Computed values

the (110) weberite-type La3NbO7 surface (Pnma, no. 62) (a half-occupied layer of O termination above O, O, 2 O, 2 O, 2 La, La2Nb2, 2 La, 2 O, 2 O, O, O, 2 O and O) was studied in DFT (r2SCAN), where its surface energy γ equals 0.8 J/m².
the (010) SnSiO3 surface (P2/c, no. 13) (Sn2O2 (out of Sn2O6) termination above 4 O (out of Sn2O6) and 2 Si) was studied in DFT (r2SCAN), where its surface energy γ equals 0.5 J/m².
Within DFT (r2SCAN), the (011) surface of Bi2O2(SeO4) (Ccce) (ending in O over Bi) is found to have a surface energy γ of 0.3 J/m².
Within DFT (r2SCAN), the (10-11) α-boron surface (R-3m, no. 166) (B termination above B and 2 B) is found to have a surface energy γ of 2.5 J/m².